Calculated properties

[PBEsol] NaTlGeF6 in F-43m, (110) surface, 8.8 Å film: ⟨d_NN⟩ = 1.960 Å, z_max − z_min of the slab's atomic positions = 8.452 Å, shortest interatomic contact = 1.797 Å
[PBEsol] (100)-oriented tetragonal PW surface in I41md, 4.8 Å thick film: ⟨d_NN⟩ = 2.389 Å, z_max − z_min of the slab's atomic positions = 3.513 Å, shortest interatomic contact = 2.309 Å
[PBE] FK, (001) film, around 14 angstroms thick, outermost potassium swapped out for silver: ⟨d_NN⟩ = 2.548 Å, separation of the outermost nuclei along the surface normal = 10.57 Å, first-neighbor distance from a substitutional site to the film's host atoms = 2.466 Å
[PBEsol] (010)-oriented orthorhombic HfO2 surface in P21212, 5.1 Å thick film: ⟨d_NN⟩ = 1.962 Å, z_max − z_min of the slab's atomic positions = 4.324 Å, shortest interatomic contact = 1.914 Å